DFT results

Task: estimate the r2SCAN result for CuNa2As (Cmcm).
Answer: C11 72.4 GPa, C12 8.0 GPa, C13 7.6 GPa, C22 71.4 GPa, C23 34.0 GPa and C33 68.3 GPa